When a Ge-on-B substitution (site 1 of 2) in beta-ZnB4O7 (site fraction 1/16) is calculated with HSE06 (remark: doubtful: it includes the strain energy of another functional's geometry), the ΔE_sub is 5.66 eV.
We ran PBEsol on orthorhombic Ba4Zn3AgPb4 (space group Imm2, orthorhombic) and found that its mean nearest-neighbour (NN) distance of silver for a coordination number of 3 is 2.802 angstrom.